r2SCAN gives Pd incorporated on the Ni sublattice in ErNi4Cd [F-43m, no. 216] (sublattice concentration 1/16) a substitutional energy of -0.44 eV.
HSE06 predicts that S incorporated on the O sublattice (next to 2 Ca, 1 La and 1 Nb) in Ca2LaNbO6 [R3, no. 146] (sublattice concentration 1/18) (remark: doubtful) has a substitutional energy of 2.84 eV.
HSE06 gives Ge incorporated on the Mg sublattice in akimotoite (magnesium metasilicate) [R-3, no. 148] (sublattice concentration 1/8) a substitutional energy of 6.06 eV.
vdW-DF2 gives Zn substituting for Al (site 2 of 3) in InAl3P4 [Pm] (1 in 12) (remark: doubtful: it includes the strain energy of another functional's geometry) a substitutional energy of 1.81 eV.
SG4 predicts that Al incorporated on the Zn sublattice (site 5 of 7) in ordered Cd0.125Zn0.875Te [P3m1, no. 156] (sublattice concentration 1/21) (remark: doubtful: it includes the strain energy of another functional's geometry) has a substitutional energy of 1.24 eV.
PBEsol+D3 predicts that Sn incorporated on the P sublattice (next to 1 B) in Ga2B3P5 [Imm2, no. 44] (sublattice concentration 1/15) (remark: doubtful: it includes the strain energy of another functional's geometry) has a substitutional energy of 2.09 eV.
HSE06 predicts that Y incorporated on the Sc sublattice in Sc3IrO6 [R-3, no. 148] (sublattice concentration 1/12) (remark: doubtful: it includes the strain energy of another functional's geometry) has a substitutional energy of 0.08 eV.
BEEF-vdW gives W incorporated on the Sn sublattice in fluorite-type PtSn2 (sublattice concentration 1/16) (remark: doubtful) a substitutional energy of 2.33 eV.
PBEsol gives Hf incorporated on the La sublattice in LaPdZn [P31m, no. 157] (sublattice concentration 1/9) a substitutional energy of 0.81 eV.
r2SCAN predicts that Pb incorporated on the Ga sublattice (site 2 of 4) in In2Ga4P5As [P3m1, no. 156] (sublattice concentration 1/16) has a substitutional energy of 1.99 eV.
r2SCAN gives Zn substituting for Ag (site 3 of 4) in Ag2Cu3In [P3m1] (1 in 16) (remark: doubtful: it relaxed to a cell whose proportions differ from the given one's by over 8%) a substitutional energy of -0.49 eV.
r2SCAN gives W incorporated on the Hf sublattice in Hf2ZrTiN4 [R-3m, no. 166] (sublattice concentration 1/8) (remark: doubtful) a substitutional energy of 3.82 eV.
r²SCAN-L predicts that Pb substituting for Sn in TaNbSn4 [I4/mcm] (1 in 16) (remark: doubtful: it includes the strain energy of another functional's geometry) has a substitutional energy of 0.48 eV.
PET-MAD-S 1.6 (machine-learned potential) predicts that Sb substituting for Te (9-fold site) in WSnS2Te2 [Cm] (1 in 12) (remark: doubtful: it includes the strain energy of another functional's geometry) has a substitutional energy of 0.35 eV.
HSE06 gives Al incorporated on the Sn sublattice (site 3 of 3) in ordered Sn0.1875Ge0.8125 [Cm, no. 8] (sublattice concentration 1/6) (remark: doubtful: it includes the strain energy of another functional's geometry) a substitutional energy of 0.09 eV.
optB88-vdW gives Cl incorporated on the O sublattice (6-fold site) in Sr6NbO8 [I4/mmm, no. 139] (sublattice concentration 1/16) (remark: doubtful: it includes the strain energy of another functional's geometry) a substitutional energy of 4.45 eV.